{"compound": "Ca1 Hg1 P2 Sr1", "space_group": "Cmc2₁, No. 36", "method": "HSE06", "cell parameter a [Å]": 4.259, "lattice constant b [Å]": 16.79, "c [Å]": 6.957, "mass per unit volume [g/cm^3]": 5.211, "mean nearest-neighbor separation [Å]": 2.753, "separation of the closest pair of atoms [Å]": 2.589}
{"compound": "3R-NbSe₂", "space_group": "R3m, No. 160", "system": "Bi replacing Se (BiSe) (site 1 of 2), 1/32 substitution", "method": "r2SCAN+D3(BJ)", "cell parameter a [Å]": 3.444, "c [Å]": 19.39, "⟨dNN⟩ (dopant site, 3-fold coordination) [Å]": 3.058, "relative change in volume per atom [%]": 0.451}